| formula | space group | method | result |
|---|---|---|---|
| gamma-Ge3N4 | Fd-3m, no. 227 | DFT (r2SCAN) | shortest Ge–N distance 1.89 Å |
| rhombohedral Ba2Cu2Si (barium copper silicide) | R-3m, no. 166 | r²SCAN+rVV10 | shortest Cu–Si distance 2.43 Å; shortest Ba–Cu distance 3.12 Å |